{"formula": "Ta2N", "sg": "P-31m", "case": "Pt on N's site, the lowest of the inequivalent sites, rich limits set by the pure elements or spontaneous vacancies, ignoring other compounds", "xc": "PBEsol on r²SCAN geometries", "remark": "not checked against measurements", "Pt impurity formation energy in the Ta-rich limit, referenced to bulk Pt [eV]": 4.56, "Pt impurity formation energy in the N-rich limit, referenced to bulk Pt [eV]": 7.74}
{"formula": "solid V(S2CNEt2)3", "case": "molecular crystal, space group P21/c, 4 formula units per primitive cell", "xc": "rev-vdW-DF2", "mass density [g/cm3]": 1.450, "lattice constant along the unique axis [Å]": 10.145}